Simulation summary

Calculations on the (0001) surface of α-quartz GeO2 in P3121 (7.7 Å film) with HSE06@PBE yield a calculated E_g^dir of 4.269 eV. In experiments on bulk GeO2 (hexagonal, quartz type, P3121), the band gap is 6.6 eV.

With revPBE+D3(BJ), we obtain for the (110) surface of SnSiO4 in I41/amd (9.3 Å film) an electron affinity (EA) of 6.23 eV.